Calculated properties

When C2CsNiRb (P-6m2) is calculated with HISS+SOC, the calculated band gap is 1.88 eV.

When Ba3NiO4 (R-3c) is calculated with HSE06, the calculated band gap is 3.48 eV.

When La2NiO6V (R-3) is calculated with r²SCAN (remark: not the ground state), the calculated band gap is 0.60 eV.

We ran PBEsol on HfPt6Y (Cmmm) (atomic ordering with P4/mmm symmetry) and found that its calculated band gap is 0.00 eV.

We ran vdW-DF-cx on Sc4CGa2 (I4/mmm) (on the lattice of Y4CGa2) and found that its calculated band gap is 0.00 eV.

We ran HSE06 on CsLuZnF6 (P312) (on the lattice of CsScZnF6) and found that its calculated band gap is 7.73 eV.

We ran rVV10 on Nb2PdSe6 (C2/m) and found that its calculated band gap is 0.00 eV.

When Cs2Sr2STe2 (C2/m) is calculated with CAM-B3LYP, the calculated band gap is 5.80 eV.